First-principles data

rhombohedral PbZnTe$_{2}$ in R3m; PBE; m$_{e}$*: 0.39 m₀
orthorhombic WMoS$_{4}$ in Pmma, at 4 GPa; GFN1-xTB (tight binding); m$_{e}$*: 1.00 m₀
rhombohedral CdZnS$_{2}$ in R3m, -1.6% uniaxial strain along [0001]; r2SCAN; m$_{e}$*: 0.17 m₀
trigonal Pb$_{2}$CaI$_{6}$ in P3m1, +1.5% biaxial strain in the (0001) plane, other dimensions held; LDA; m$_{e}$*: 0.32 m₀
Ba2TiSnO6 in P4/mmm, +4.5% uniaxial strain along [110], other dimensions held; PBEsol; m$_{e}$*: 0.29 m₀
tetragonal Li$_{2}$ZnOSe in P4/mmm; r2SCAN; m$_{e}$*: 0.21 m₀
cubic Sr$_{2}$HfSnO$_{6}$ in Fm$\bar{3}$m, at 4.5 GPa; optB88-vdW; m$_{e}$*: 0.36 m₀
cubic Ba$_{2}$LaAsO$_{6}$ in Fm$\bar{3}$m; WC; m$_{e}$*: 0.48 m₀